DFT results

With HSE06 hybrid DFT, we obtain for Ag substituting for Au in CaMg2Au2 [P2/m] (1 in 12) a D(E) averaged from about 0.4 eV below to about 0.4 eV above E$_{F}$ of 0.393 states/eV per atom.

With r2SCAN meta-GGA, we obtain for CoPdSi [P4/nmm] a D(E) averaged from about 0.4 eV below to about 0.4 eV above E$_{F}$ of 0.790 states/eV per atom.

Calculations on Mg$_{3}$Y$_{3}$IrAgCu [P3] with DFT (PBEsol) yield a D(E) averaged from about 0.4 eV below to about 0.4 eV above E$_{F}$ of 0.755 states/eV per atom.

Calculations on a neutral Ba vacancy (next to 2 Ag and 10 Zn) in Ba2AgZn3 [Fmmm] (24-atom cell) with HSE06 hybrid DFT yield a D(E) averaged from about 0.4 eV below to about 0.4 eV above E$_{F}$ of 0.601 states/eV per atom.

With DFT (PBEsol), we obtain for Ni$_{6}$ZnSn [P-6m2] a D(E) averaged from about 0.4 eV below to about 0.4 eV above E$_{F}$ of 1.134 states/eV per atom, a spin polarization near the Fermi level of -18.06 % and a maximum site-projected spin moment of 0.178 Bohr magnetons.

With OFR2, we obtain for K at the Ba position (K$_{Ba}$) in BaYB$_{12}$ [Fm-3m] (1 in every 4 substituted) a D(E) averaged from about 0.4 eV below to about 0.4 eV above E$_{F}$ of 0.066 states/eV per atom.

With HSE03, we obtain for a neutral S interstitial (S$_{i}$) in La$_{2}$NiS [Cmcm] (32-atom simulation cell) a D(E) averaged from about 0.4 eV below to about 0.4 eV above E$_{F}$ of 0.557 states/eV per atom.

Calculations on the (100) surface plane of copper carbodiimide (CuCN$_{2}$) [Cmcm] (film 7.4 angstroms in thickness) with MS0 yield a D(E) averaged from about 0.4 eV below to about 0.4 eV above E$_{F}$ of 0.383 states/eV per atom.

With rVV10, we obtain for Br at the Te position (Br$_{Te}$) (site 2 of 7) in HfPd$_{3}$Te$_{7}$Se [P3m1] (1 in every 21 substituted) a D(E) averaged from about 0.4 eV below to about 0.4 eV above E$_{F}$ of 0.463 states/eV per atom.

With WC, we obtain for CSi$_{2}$Ge [Pmn2$_{1}$] a D(E) averaged from about 0.4 eV below to about 0.4 eV above E$_{F}$ of 0.111 states/eV per atom.

Calculations on Mg at the Zn position (Mg$_{Zn}$) (site 1 of 2) in SrZn$_{3}$ [Pmmn] (Mg doping level: 4.17%) with MS-B86bl yield a D(E) averaged from about 0.4 eV below to about 0.4 eV above E$_{F}$ of 0.460 states/eV per atom.

Calculations on YPt$_{2}$Ni$_{3}$ [P6/mmm] with r2SCAN meta-GGA yield a D(E) averaged from about 0.4 eV below to about 0.4 eV above E$_{F}$ of 0.784 states/eV per atom.

Calculations on Zr$_{4}$ZnC$_{2}$Bi [P-6m2] with r2SCAN+D3(BJ)-ATM yield a D(E) averaged from about 0.4 eV below to about 0.4 eV above E$_{F}$ of 0.532 states/eV per atom.

With r2SCAN meta-GGA, we obtain for WPdSi [Pnma] (remark: doubtful: it relaxed to a cell whose proportions differ from the given one's by over 8%) a D(E) averaged from about 0.4 eV below to about 0.4 eV above E$_{F}$ of 0.470 states/eV per atom.

Calculations on Fe at the Ge position (Fe$_{Ge}$) in A15 Mo$_{3}$Ge [Pm-3n] (1 in every 8 substituted) with DFT (PBEsol) yield a D(E) averaged from about 0.4 eV below to about 0.4 eV above E$_{F}$ of 0.566 states/eV per atom, a spin polarization near the Fermi level of -11.40 % and a maximum site-projected spin moment of 2.215 Bohr magnetons.

With r2SCAN+rVV10, we obtain for neutral antisite Ir on the Fe sublattice (Ir$_{Fe}$) in Fe$_{2}$Ir$_{9}$Rh [P4/mmm] (48-atom simulation cell) a D(E) averaged from about 0.4 eV below to about 0.4 eV above E$_{F}$ of 0.907 states/eV per atom, a spin polarization near the Fermi level of 9.19 %, a total magnetic moment per cell of 21.98 Bohr magnetons and a maximum site-projected spin moment of 3.257 Bohr magnetons.

Calculations on Hf3Pd4Ge2Si2 [C2/m] with r2SCAN meta-GGA yield a D(E) averaged from about 0.4 eV below to about 0.4 eV above E$_{F}$ of 0.293 states/eV per atom.

With r2SCAN+D3(BJ)-ATM, we obtain for a neutral Mg monovacancy (V$_{Mg}$) in Ca$_{4}$Mg [I4/m] (25-atom simulation cell) a D(E) averaged from about 0.4 eV below to about 0.4 eV above E$_{F}$ of 1.074 states/eV per atom.

With r2SCAN+SOC, we obtain for CsCl-type iron monosilicide a D(E) averaged from about 0.4 eV below to about 0.4 eV above E$_{F}$ of 0.493 states/eV per atom.

With DFT (PBEsol), we obtain for neutral antisite Al on the Co sublattice (Al$_{Co}$) in Sc$_{2}$CoAl$_{3}$ [P6$_{3}$/mmc] (36-atom simulation cell) a D(E) averaged from about 0.4 eV below to about 0.4 eV above E$_{F}$ of 0.742 states/eV per atom.

Calculations on CaLa$_{3}$Pt$_{8}$ [R3m] with DFT (PBEsol) yield a D(E) averaged from about 0.4 eV below to about 0.4 eV above E$_{F}$ of 0.534 states/eV per atom.

With DFT (PBEsol), we obtain for TbAgCu$_{4}$ [F-43m] (remark: doubtful) a D(E) averaged from about 0.4 eV below to about 0.4 eV above E$_{F}$ of 1.486 states/eV per atom.

With vdW-DF3-opt1, we obtain for TaNbRu$_{6}$ [I4/mmm] a D(E) averaged from about 0.4 eV below to about 0.4 eV above E$_{F}$ of 1.129 states/eV per atom.

Calculations on a neutral Ir monovacancy (V$_{Ir}$) (5-fold site) in NpIr$_{2}$Si$_{2}$ [P4/nmm] (40-atom simulation cell) with DFT (PBEsol) (remark: not the ground state) yield a D(E) averaged from about 0.4 eV below to about 0.4 eV above E$_{F}$ of 1.654 states/eV per atom, a spin polarization near the Fermi level of 67.44 %, a total magnetic moment per cell of 28.1 Bohr magnetons and a maximum site-projected spin moment of 3.354 Bohr magnetons.

Calculations on hexagonal zirconium monophosphide [P6$_{3}$/mmc] with WC yield a D(E) averaged from about 0.4 eV below to about 0.4 eV above E$_{F}$ of 0.321 states/eV per atom.

Calculations on PdW15 [R-3m] (close pair) with HISS yield a D(E) averaged from about 0.4 eV below to about 0.4 eV above E$_{F}$ of 0.337 states/eV per atom.

Calculations on a neutral Y monovacancy (V$_{Y}$) in Y$_{2}$Pt$_{3}$PdGa$_{4}$ [P-4m2] (30-atom simulation cell) with HSE06 hybrid DFT yield a D(E) averaged from about 0.4 eV below to about 0.4 eV above E$_{F}$ of 0.463 states/eV per atom.

With r2SCAN meta-GGA, we obtain for W at the Ti position (W$_{Ti}$) in Ti$_{3}$Ir$_{2}$Sn$_{3}$ [P-62m] (1 in every 9 substituted) (remark: doubtful: the average over energy may be far from the value at the Fermi level itself, and can even change the other way) a D(E) averaged from about 0.4 eV below to about 0.4 eV above E$_{F}$ of 0.651 states/eV per atom.

Calculations on Ba$_{3}$FeN$_{3}$ [P6$_{3}$/m] with BLYP yield a D(E) averaged from about 0.4 eV below to about 0.4 eV above E$_{F}$ of 0.296 states/eV per atom and a maximum site-projected spin moment of 1.466 Bohr magnetons.

Calculations on Sr at the Ba position (Sr$_{Ba}$) in BaCuSn [P4/nmm] (1 in every 8 substituted) with DFT (PBEsol) yield a D(E) averaged from about 0.4 eV below to about 0.4 eV above E$_{F}$ of 0.610 states/eV per atom.

Calculations on a neutral Sn monovacancy (V$_{Sn}$) (4-fold site) in Sr$_{2}$Rh$_{4}$Sn$_{3}$Sb [P-4m2] (30-atom simulation cell) with r2SCAN+SOC yield a D(E) averaged from about 0.4 eV below to about 0.4 eV above E$_{F}$ of 0.560 states/eV per atom.

With rVV10, we obtain for Sc$_{6}$IrTe$_{2}$ [P-62m] a D(E) averaged from about 0.4 eV below to about 0.4 eV above E$_{F}$ of 1.060 states/eV per atom.